Calculated properties

crystal	system	method	remark	result
bare W(110) surface	reaction Hf(NMe2)4 → Hf(NMe2)3* + NMe2* (Hf(NMe2)4 = tetrakis(dimethylamido)hafnium) at a full inhibitor layer of acetic acid (bound by AcOH → C2H3O2* + ½ H2; 7.4 per nm²), supercell area of 1.48 nm²	optB88-vdW//r2SCAN+rVV10	not checked against measurements; from a constrained structure, not a true saddle; the inhibitors move aside, over an unknown barrier	saddle-point energy relative to the isolated reactants 5.86 eV; activation barrier relative to the adsorbed state 6.63 eV; TS energy on the inhibited surface relative to that on the uninhibited surface, each at its best site 8.82 eV
bare Ru(0001) surface	reaction Hf(OiPr)4 → Hf(OiPr)3* + OiPr* (Hf(OiPr)4 = tetraisopropoxohafnium) at a full inhibitor layer of butanethiol (bound by BuSH → C4H9S* + ½ H2; 5.7 per nm²), supercell area of 1.57 nm²	rev-vdW-DF2//r2SCAN+rVV10	not checked against measurements; a surface atom is drawn up, over an unknown barrier; from a constrained structure, not a true saddle; its electronic state is in doubt	saddle-point energy relative to the isolated reactants 7.80 eV; activation barrier relative to the adsorbed state 8.52 eV; TS energy on the inhibited surface relative to that on the uninhibited surface, each at its best site 9.98 eV
OH-terminated amorphous SiO₂ (4.1 OH nm⁻²)	reaction [C4H10O3P]* + Ru(dmbd)(CO)3 → [C4H10O3P]Ru(dmbd)(CO)2* + CO (Ru(dmbd)(CO)3 = tricarbonyl(2,3-dimethylbutadiene)ruthenium) at a full inhibitor layer of butylphosphonic acid (bound by BuPO3H2 + OH* → PC4H10O3* + H2O; 3.4 per nm²), less one molecule per cell,, supercell area of 1.45 nm²	r2SCAN+rVV10	not checked against measurements; a higher saddle may lie on the way; an unconfirmed saddle; one patch of a glass that a learned potential made; the reference layer relaxed to a lower form; the slab has a lower form	saddle-point energy relative to the isolated reactants 0.91 eV; activation barrier relative to the adsorbed state 1.73 eV
bare Cu(111) surface	reaction [C4H9S]* + AlMe3 → Me* + [C4H9S]AlMe2 (AlMe3 = trimethylaluminium) at a full inhibitor layer of butanethiol (bound by BuSH → C4H9S* + ½ H2; 6.1 per nm²), supercell area of 1.48 nm²	rev-vdW-DF2//r2SCAN+rVV10	not checked against measurements; a higher saddle may lie on the way; from a constrained structure, not a true saddle	saddle-point energy relative to the isolated reactants 2.60 eV; activation barrier relative to the adsorbed state 2.91 eV
OH-terminated a-WO₃ (4.1 OH/nm²) as a model for tungsten native oxide	reaction MoF6 → MoF5* + F*, supercell area of 1.46 nm²	ωB97M-V//r2SCAN+rVV10	r2SCAN+rVV10 missed its lab check on barriers; from a constrained structure, not a true saddle; one patch of a glass that a learned potential made	saddle-point energy relative to the isolated reactants -0.83 eV
amorphous Si3N4 with 4.3 NH2 and 4.3 NH per nm²	reaction [C2H3O2]* + TiCl4 → Cl* + [C2H3O2]TiCl3 at a full inhibitor layer of acetic acid (bound by AcOH + NH2* → C2H3O2* + NH3; 4.3 per nm²), 1.16 nm² cell	rev-vdW-DF2//r2SCAN+rVV10	not checked against measurements; its edge-sharing tetrahedra may be unusually reactive; one patch of a glass that a learned potential made; the slab has a lower form	saddle-point energy relative to the isolated reactants 0.68 eV; activation barrier relative to the adsorbed state 1.47 eV; reaction energy between isolated reactants and isolated products 0.32 eV
bare Mo(110) surface	reaction [C4H9O3P]H* + MoOCl4 → [C4H9O3P]MoOCl3* + HCl at a full inhibitor layer of butylphosphonic acid (bound by BuPO3H2 → PC4H10O3* + ½ H2; 5.9 per nm²), less one molecule per cell,, supercell area of 1.54 nm²	optB88-vdW//r2SCAN+rVV10	not checked against measurements; from a constrained structure, not a true saddle; its electronic state is in doubt; the reference layer relaxed to a lower form	saddle-point energy relative to the isolated reactants 0.97 eV
OH-terminated amorphous HfO₂ (6.7 OH nm⁻²)	reaction [C6H6N]* + MoO2Cl2 → Cl* + [C6H6N]MoO2Cl at a full inhibitor layer of aniline (bound by aniline + OH* → C6H6N* + H2O; 4.2 per nm²), supercell area of 1.19 nm²	HSE06-D3(BJ)//r2SCAN+rVV10	not checked against measurements; an unconfirmed saddle; one patch of a glass that a learned potential made	saddle-point energy relative to the isolated reactants 0.25 eV; activation barrier relative to the adsorbed state 0.83 eV
Y₂Si₂O₇ in non-crystalline form	reaction Y-O + H2O → Y-OH + H-O of one molecule with one Y-O bond, one reaction site selected for a low transition state, bond length 2.32 Å, 8 O on the attacked Y, 1 Si and 2 Y on the leaving O, angles to that bond at O of 100° and 163°	r2SCAN on r2SCAN+rVV10 geometries	barely checked against measurements; a learned potential made the glass; other bonds change too; probably about 0.2 eV too low, to judge by coupled cluster on molecules; the search is unsure in glasses with a metal; the attacked bond doesn't fully break	E(TS) − E(free molecule) − E(empty glass) -0.88 eV; E_a (from the molecule's lowest state next to the bond) 0.60 eV
amorphous Ta2O5	reaction Ta-O + NH3 → Ta-NH2 + H-O of one molecule with one Ta-O bond, mean over 3 typical bonds	r2SCAN on r2SCAN+rVV10 geometries	barely checked against measurements; a learned potential made the glass; probably about 0.2 eV too low, to judge by coupled cluster on molecules; the search is unsure in glasses with a metal; at some sites the attacked bond doesn't fully break; at some sites a higher saddle may lie on the way	E(TS) − E(free molecule) − E(empty glass) 1.99 eV
bare TiN(100)	reaction Ru(EtCp)2 → C14H17Ru* + H* (by C-H scission, on the surface's metal atoms; Ru(EtCp)2 = bis(ethylcyclopentadienyl)ruthenium) at a full inhibitor layer of hexanethiol (bound by HexSH → C6H13S* + ½ H2; 5.6 per nm²), less one molecule per cell,, 1.78 nm² cell	optB88-vdW//r2SCAN+rVV10	not checked against measurements; from a constrained structure, not a true saddle	saddle-point energy relative to the isolated reactants 2.48 eV; activation barrier relative to the adsorbed state 3.37 eV; TS energy on the inhibited surface relative to that on the uninhibited surface, each at its best site 2.27 eV
Zr₂Al₂O₇ in non-crystalline form	reaction Al-O + NH3 → Al-NH2 + H-O of one molecule with one Al-O bond, one bond selected for low product energy, r = 1.79 Å, CN(attacked Al) = 4 O, CN(leaving O) = 2 Al + 1 Zr, angles to the bond at the leaving atom 112° and 135°	r2SCAN on r2SCAN+rVV10 geometries	barely checked against measurements; a learned potential made the glass; other bonds change too; probably about 0.2 eV too low, to judge by coupled cluster on molecules; the search is unsure in glasses with a metal; the attacked bond doesn't fully break	E(TS) − E(free molecule) − E(empty glass) 2.27 eV
OH-terminated amorphous Al₂O₃ (7.2 OH nm⁻²)	reaction OH* + AcOH → OAc* + H2O (AcOH = acetic acid), supercell area of 1.11 nm²	optB88-vdW//r2SCAN+rVV10	r2SCAN+rVV10 missed its lab check on barriers; one patch of a glass that a learned potential made; the slab has a lower form	saddle-point energy relative to the isolated reactants -0.89 eV
phosphorus-doped oxide (PSG) with 1 P per 8 Si (Si₃₂P₄O₇₄ cell)	reaction P=O + H2O → P(OH)-OH of one molecule with one P=O bond, at one 1.45 Å bond picked for a low transition state and for a low product, with the attacked P bonded to 4 O, and the double bond's O to 1 P	r2SCAN on r2SCAN+rVV10 geometries	barely checked against measurements; the glass is a bond-switching model; probably about 0.2 eV too low, to judge by coupled cluster on molecules	E(TS) − E(free molecule) − E(empty glass) 1.02 eV; E_a (from the molecule's lowest state next to the bond) 1.19 eV
hydroxylated m-ZrO₂(-111) with 4.5 bridging OH/nm²	reaction O-H* + Ru(EtCp)2 → O-Ru(EtCp)* + EtCpH (Ru(EtCp)2 = bis(ethylcyclopentadienyl)ruthenium) at a full inhibitor layer of (dimethylamino)trimethylsilane (bound by SiMe3(NMe2) + H* → SiC3H9* + C2H7N; 3.0 per nm²), supercell area of 1.33 nm²	ωB97M-V//r2SCAN+rVV10	not checked against measurements; from a constrained structure, not a true saddle	saddle-point energy relative to the isolated reactants 5.64 eV; activation barrier relative to the adsorbed state 6.34 eV; TS energy on the inhibited surface relative to that on the uninhibited surface, each at its best site 4.63 eV
H-covered (000-1) face of 4H-SiC	reaction SiH2(g) + H* → SiH3* (insertion in a surface bond) at a surface C atom, surface supercell of 0.98 nm²	ωB97M-V//r2SCAN+rVV10 with a CCSD(T) cluster correction	not checked against measurements; a structure isn't fully relaxed	energy of the transition state above the separated reactants 0.26 eV
OH-terminated amorphous TiO₂ (4.1 OH nm⁻²)	reaction [C5H7O2]* + Ru(tmm)(CO)3 → [C5H7O2]Ru(tmm)(CO)2* + CO (Ru(tmm)(CO)3 = tricarbonyl(trimethylenemethane)ruthenium) at a full inhibitor layer of acetylacetone (enol) (bound by Hacac + OH* → C5H7O2* + H2O; 2.0 per nm²), supercell area of 1.46 nm²	r2SCAN+rVV10	not checked against measurements; one patch of a glass that a learned potential made	saddle-point energy relative to the isolated reactants 1.06 eV; activation barrier relative to the adsorbed state 1.90 eV; final-state energy with products adsorbed, relative to reactants at infinite separation 0.91 eV; reaction energy between isolated reactants and isolated products 1.11 eV
non-crystalline SiCN hydrogenated to 39 at.% H (cell formula Si₃₆N₂₂C₂₈H₅₄)	reaction Si-CH3 + HBr → Si-Br + CH4 of one molecule with one Si-CH3 bond, site selected as typical, Si–C distance 1.86 Å, first shell of 2 N and 2 C for the attacked Si, 3 H and 1 Si for the leaving C, Si–C–neighbor angles 110°, 111°, 112°	r2SCAN on r2SCAN+rVV10 geometries	barely checked against measurements; the glass is a bond-switching model; probably about 0.2 eV too low, to judge by coupled cluster on molecules	E(TS) − E(free molecule) − E(empty glass) 1.36 eV; E_a (from the molecule's lowest state next to the bond) 1.33 eV
bare tetragonal W2N(001), of the β-Mo2N type	reaction H2 → H* + H* (on the surface's metal atoms), supercell area of 1.46 nm²	rev-vdW-DF2//r2SCAN+rVV10	r2SCAN+rVV10 missed its lab check on barriers; its electronic state is in doubt; the slab has a lower form	saddle-point energy relative to the isolated reactants -0.59 eV
OH-terminated amorphous InGaZnO₄ (6.9 OH nm⁻²)	reaction O-[C3H9Si]* + HfCl4 → O-HfCl3* + [C3H9Si]Cl at a full inhibitor layer of (dimethylamino)trimethylsilane (bound by SiMe3(NMe2) + H* → SiC3H9* + C2H7N; 3.4 per nm²), supercell area of 1.16 nm²	ωB97M-V//r2SCAN+rVV10	not checked against measurements; one patch of a glass that a learned potential made; the slab has a lower form	saddle-point energy relative to the isolated reactants 1.32 eV; activation barrier relative to the adsorbed state 1.75 eV; final-state energy with products adsorbed, relative to reactants at infinite separation 1.26 eV; reaction energy between isolated reactants and isolated products -0.02 eV
Si₂₇C₁₈O₄₅H₅₄ model of porous organosilicate glass (SiCOH) with two methyls for every three silicon atoms	reaction Si-CH3 + HF → Si-F + CH4 of one molecule with one Si-CH3 bond, site selected as typical, Si–C distance 1.84 Å, first shell of 3 O and 1 C for the attacked Si, 3 H and 1 Si for the leaving C, Si–C–neighbor angles 111°, 111°, 111°	rev-vdW-DF2 on r2SCAN+rVV10 geometries	barely checked against measurements; the glass is a bond-switching model; probably about 0.2 eV too low, to judge by coupled cluster on molecules	E(TS) − E(free molecule) − E(empty glass) 1.49 eV; E_a (from the molecule's lowest state next to the bond) 1.67 eV